Computed values

Calculations on AgCuHgGeS4 (I-4) (-1% uniaxial strain along [100]) with PET-MAD-S 1.6 (machine-learned potential) yield an atomic volume of 21.4 Å^3/atom.
With PBEsol, we obtain for AlFeNi2C (P4/mmm) a density of states within about 0.2 eV of the Fermi energy of 0.535 states/eV per atom, an electron spin polarization in an energy window around EF of 22.90 %, an arithmetic mean of the Voigt and Reuss shear moduli of 96.91 GPa, an E_Hill of 253.1 GPa, a single-crystal elastic constant C11 of 428.9 GPa and a single-crystal elastic constant C12 of 133.3 GPa.